AgHgSI (Pmma) by WC → mh* (harmonic average over directions) 1.220 m_0